DFT results

Calculations on monoclinic Au₇In₂Ga₂ in C2/m (at 15 GPa) with DFT (PBEsol) yield a longest distance from Au to its first shell of neighbours of 3.122 Å and a change in volume of -13.93 %.
With DFT (PBEsol), we obtain for orthorhombic Au₆Mn₅ in Immm a longest distance from Au to its first shell of neighbours of 2.876 Å.
Calculations on monoclinic AuAg₄CuSn₄ in Pm (+1% biaxial strain in the (001) plane) with DFT (PBEsol) yield a longest distance from Au to its first shell of neighbours of 3.148 Å and a strain normal to the (001) plane of -1.311 %.
Calculations on AuIn in Pnma (+2.4% uniaxial strain along [100]) with DFT (r2SCAN) yield a longest distance from Au to its first shell of neighbours of 2.950 Å and a mean transverse strain of -1.003 %.
With DFT (PBEsol), we obtain for orthorhombic Fe₂PtAu₃Ir₂ in Pmmm (-0.8% biaxial strain in the (010) plane) a longest distance from Au to its first shell of neighbours of 2.787 Å and a strain normal to the (010) plane of 1.036 %.
Calculations on orthorhombic Ag₁₂CuAu in Cmmm (-0.5% uniaxial strain along [100]) with DFT (r2SCAN) yield a longest distance from Au to its first shell of neighbours of 2.876 Å.